Computed values

At the r2SCAN+rVV10 level, SnVS$_{2}$Se$_{2}$ in P3m1 shows an average DOS within approximately ±0.2 eV of the Fermi level of 0.331 states/eV per atom, a spin polarization near E$_{F}$ of 75.29 % and a max. atomic spin moment m$_{s}$ of 1.383 μB.

At the PBE+D3(BJ) level, Ti$_{2}$SSe$_{3}$ in P3m1 shows an atomic volume of 20.4 Å^3/atom.

According to PBEsol, Ga$_{2}$SbAs in P3m1 (P3m1 atomic arrangement with 38% mixed pairs) has a calculated density of 5.454 g/cm^3, a mean NN distance of 2.513 Å, a cell parameter a of 4.154 Å and a cell parameter along the c axis of 27.39 Å.

According to PET-OMat-S (machine-learned potential), AlInP$_{2}$ in P3m1 has a Hill shear modulus of 37.97 GPa, a polycrystalline Young's modulus (Hill) of 96.22 GPa, a C$_{11}$ of 121.2 GPa, a C$_{12}$ of 47.39 GPa, a C$_{13}$ of 34.46 GPa and a C$_{33}$ of 145.2 GPa.

At the LAK level, Ge$_{3}$Si in P3m1 shows a heat of formation of 0.05 eV per atom.

According to SevenNet-0 (machine-learned potential), CaSr$_{2}$O$_{3}$ in P$\bar{3}$m1 (biaxial ε$_{∥}$ = -1.2%, (0001) plane) has an atomic volume of 16.2 Å^3/atom.

At the MACE-MPA-0+D3(BJ) (machine-learned potential) level, Zn$_{3}$MgO$_{4}$ in P3m1 (biaxial ε$_{∥}$ = -1.5%, (10$\bar{1}$0) plane) shows an atomic volume of 11.9 Å^3/atom.

At the r2SCAN level, WAgO$_{3}$ in Pm$\bar{3}$m shows a calculated density of 9.535 g/cm^3, a mean NN distance of 2.110 Å, a cell parameter a of 3.896 Å and an average nearest-neighbor distance at the 12-coordinate Ag site of 2.755 Å.

At the HSE06 level, a sheet of MgNiCl4 shows a CBM depth below vacuum of 3.94 eV.

At the PBEsol level, ZnMgSe$_{2}$ in P3m1 shows a minimum optical phonon frequency ω$_{min}$ at the Γ point (imaginary modes negative) of 37.01 cm^-1, an average high-frequency dielectric constant of 5.929 and a mean long-wavelength refractive index of 2.435.

At the PET-OMat-S (machine-learned potential) level, rock-salt TiC in Fm-3m (+3% biaxial strain in the (111) plane, other dimensions held) shows a minimum optical phonon frequency ω$_{min}$ at the Γ point (imaginary modes negative) of 407.4 cm^-1.

According to PET-OMat-S (machine-learned potential), SnPbSSe in R3m has a minimum optical phonon frequency ω$_{min}$ at the Γ point (imaginary modes negative) of 21.18 cm^-1.